Heusler Co2FeGe (111)
functional: r²SCAN
WF: 4.68 eV

In1 Ti2 (01-12) (space group No. 164)
functional: r²SCAN
WF: 4.20 eV

As1 N1 Ti3 (131) (space group No. 63)
functional: r²SCAN
WF: 3.80 eV

ZrCuSiAs (space group P4/nmm), (103) surface
functional: r²SCAN
WF: 4.25 eV

Cu1 Fe5 Hf6 (101) (space group No. 71)
functional: r²SCAN
WF: 3.85 eV

Al3 Fe1 Tc2 (103) (space group No. 47)
functional: r²SCAN
WF: 4.47 eV

TiCrAs (space group P-62m), (20-21) surface
functional: r²SCAN
WF: 3.99 eV

O6 Ta2 Ti1 (10-1) (space group No. 12)
functional: r²SCAN
WF: 4.15 eV

Cu1 Hf4 Si4 (001) (space group No. 12)
functional: r²SCAN
WF: 4.14 eV

Al3 Ir1 Zr2 (11-20) (space group No. 194)
functional: r²SCAN
WF: 4.00 eV

Sc5 Si1 Te5 (001) (space group No. 12)
functional: r2SCAN+rVV10
WF: 4.56 eV

Nb1 Ti2 Zn1 (112) (space group No. 139)
functional: r²SCAN
WF: 4.36 eV

AlB2-type MgB2 (0001)
functional: r²SCAN
WF: 3.59 eV

Heusler Co2ZrAl (221)
functional: r²SCAN
WF: 3.58 eV

Ba4 Cl1 S3 (201) (space group No. 65)
functional: r²SCAN
WF: 1.28 eV

A15 Cr3Si (221), NM calculation
functional: PBEsol
WF: 4.38 eV
experimental value: Cr3Si (phase not stated): work function 3.23 eV (1400 K, thermionic emission)